Calculated properties

According to ωB97M-V//ωB97X-D3(BJ), the gas-phase dissociation WH2F3⁻ → WHF3 + H⁻ (remark: not checked against measurements; a ground state's spin is unsure; spin-contaminated) has an E_diss at 0 K of 3.58 eV.
At the r2SCAN+rVV10 level, a free-standing (101) film of 6 cation layers cut from tetragonal (P42/nmc) ZrO2 (indexed on a 3.6 × 3.6 × 5.2 Å cell, bare, doped with 1 Si for Zr per 45 Å² cell, dopants in the outermost cation layer) (remark: not checked against measurements; the k-mesh can miss a band edge) shows a vacuum level on the side nearer the dopants minus the valence band edge energy of 7.47 eV, an ionisation energy of the far face of 6.67 eV, a χ (dopant-side surface) of 3.71 eV, an electron affinity (EA) at the face farther from the dopants of 2.90 eV and a calculated bandgap (counting any surface states) of 3.76 eV.
At the optB88-vdW//rev-vdW-DF2 level, an adlayer of atomic I on N-terminated ε-TaN(10-11) (1.12 nm² cell) (remark: not checked against measurements) shows an E_f per adsorbate at 6.3 nm⁻² (average, referenced to I2(g)) of -2.04 eV.
At the LAK on r2SCAN geometries level, an O atom (neighbours Ga at 1.82 Å (which has 4 O), Ga at 1.92 Å (5 O), Ga at 1.93 Å (6 O); 2.81 Å from the defect) at an O vacancy (charge +1; the missing O was bonded to 3 Ga; nearest metals Ga at 1.9 Å, Ga at 2.0 Å, Ga at 2.2 Å, Ga at 3.1 Å and Ga at 3.3 Å) in amorphous Ga2O3 (a-Ga2O3) (remark: a learned potential made the glass; this form is never the stable one in HSE06) shows a s-orbital spin population in the atom's PAW sphere of 0.005 electrons and a l = 1 projected spin population in the atom's PAW augmentation sphere of 0.042 electrons.
At the r2SCAN+rVV10 level, the reaction Hf(NMe2)4 → C8H23HfN4* + H* (by C-H scission; Hf(NMe2)4 = tetrakis(dimethylamido)hafnium) at a full inhibitor layer of methanethiol (bound by MeSH → CH3S* + ½ H2; 6.3 per nm²) on clean Ru(0001) (slab cell with a surface area of 1.57 nm²) shows a Bader charge of the reacting Ru atom at the transition state of 0.08 e, a Bader charge of the reacting C atom at the transition state of 0.53 e and a Bader charge of the reacting H atom at the transition state of -0.16 e.
According to HSE06 + Boltzmann transport with a constant mean free path, α-LiBi (r2SCAN-relaxed structure) (remark: the same calculation in r2SCAN missed its lab check; so anisotropic that a polycrystal's value can lie far from the mean) has a n_H(295 K) from the magnitude of the mean Hall coefficient of 7.31 ×10²² cm⁻³ and a μ_Hall/ℓ (T = 295 K, MFP ℓ in nm) of 0.836 cm²/Vs.
According to ωB97M-V//r2SCAN+rVV10, the reaction (O)2HfCl2* + H2O → (O)2HfCl(OH)* + HCl (co-reactant's ligand exchange; following O-H* + HfCl4 → O-HfCl3* + HCl and then O-H* + O-HfCl3* → (O)2HfCl2* + HCl; the grafted Hf is bonded to two O and one OH of the surface) on amorphous SiO2 with 4.1 OH/nm² (lateral cell area of 1.45 nm²) (remark: r2SCAN+rVV10 missed its lab check on barriers; no saddle was found; one patch of a glass that a learned potential made) has a barrier height referenced to the adsorbed state of 1.47 eV.
According to transition-state theory on r2SCAN+rVV10 (no better than guessing on published processes), the initial uptake of bis(ethylcyclopentadienyl)ruthenium after the inhibitor aniline (100 Pa; a layer with a one-molecule gap in each cell wherever it stays) on bare Ru(0001) surface relative to amorphous Al2O3 with 7.2 OH nm⁻² (at 10 Pa precursor) (remark: this method missed its lab check on sticking probabilities; first steps on ideal surfaces, not a film's selectivity; one patch of a glass that a learned potential made; the slab has a lower form; this approach missed its lab check on selectivity; uptake on Ru(0001) may be too high) has a log10(R_Ru(0001)/R_Al2O3) for uptake at 150 °C of 17.6.
At the HSE06-D3(BJ)//r2SCAN+rVV10 level, the reaction H* + H* → H2(g) (recombinative desorption) at two neighbouring top atoms (Ga-H and Ga-H) on H-covered GaN(0001), with one Si atom in the nearest like top site that isn't bonded to the site (H coverage of 3/4 monolayer, surface supercell of 1.05 nm²) (remark: not checked against measurements; its electronic state is in doubt) shows an E_rxn to fully separated products of 2.39 eV and an E_des (product) of 0.30 eV.
According to ωB97M-V//ωB97X-D3(BJ), the reaction Si(SiH3)Cl2(g) + e⁻ → Si(SiH3)Cl⁺(g) + Cl⁻(g) + e⁻ (remark: not checked against measurements) has an E_th (thermochemical, 0 K) of 8.02 eV.
At the HSE06 on r2SCAN geometries level, an O atom (neighbours Zn at 1.91 Å (which has 3 O), In at 2.06 Å (4 O), In at 2.29 Å (6 O); 1.98 Å from the defect) with the most spin in its sphere at an O vacancy holding one H (charge 0; as H on metal; the missing O was bonded to 1 In and 2 Zn; nearest metals Zn at 1.8 Å, In at 1.9 Å, Zn at 2.1 Å, Zn at 2.5 Å and Zn at 3.2 Å) in InGaZnO4 (amorphous, low density, 5.24 g/cm³) (remark: not checked against measurements; a learned potential made the glass; this form is never the stable one in HSE06) shows an oxygen-17 isotropic hyperfine coupling (HFC) of -69.0 MHz, a principal ¹⁷O hyperfine coupling constant of smallest magnitude of -44.0 MHz, a ¹⁷O HFC tensor principal value of intermediate magnitude of -45.0 MHz and a principal value of A(¹⁷O) with the largest magnitude of -119 MHz.
At the HSE level, the O-site N dopant in amorphous InGaZnO (In/Ga/Zn = 2/2/1) (at an O site with original In–O bond lengths of 2.10, 2.11, 2.16 and 2.65 Å) (remark: a learned potential made the glass; not checked against measurements, and a related check on crystals missed; the RPA puts such levels lower in energy; one site in one model) shows a (1+/1-) transition level below the conduction band of 1.10 eV.
According to PBEsol on r2SCAN+rVV10 geometries, perovskite SrTiO3 with 1 La for Sr and 1 Al for Ti in 4 formula units (lowest arrangement found, (001) film at +1% biaxial strain, space group P1, pseudocubic axes a ≤ b) (remark: not checked against measurements; for one orientation of the dopants) has an average oxygen Born charge along a of -2.96 e, a mean Born charge of oxygen in the b direction of -2.90 e and a mean Z*_cc(O) of -2.98 e.
According to optB88-vdW//rev-vdW-DF2, the reaction cyclo[CCHCHCHCH]* → cyclo[CCCHCHCH]* + H* on Al-terminated RuAl(100) (remark: not checked against measurements) has a ΔE of reaction with adsorbates at infinite separation of -0.06 eV.
At the DD-PBE0 level, interstitial H in amorphous In-Ga-Zn oxide (In:Ga:Zn = 5:1:6) (mean over sites) (remark: a learned potential made the glass; leaves out levels buried in the valence band, so may be too shallow) shows a filled H KS level vs. CBM, -1 charge state of -2.44 eV.
At the r2SCAN+rVV10 level, the reaction SbH3(g) → SbH2* + H* (dissociative adsorption) at neighbouring atoms of two dimers in one row (bare Ge and bare Ge) on clean Ge(001)-2×1 (2.56 nm² cell) (remark: this method missed its lab check on barriers; a barrierless path may exist) shows a barrier height referenced to the adsorbed state of 0.32 eV, a relative energy of the transition state (zero = separated reactants) of -0.51 eV and a reverse barrier of 1.24 eV.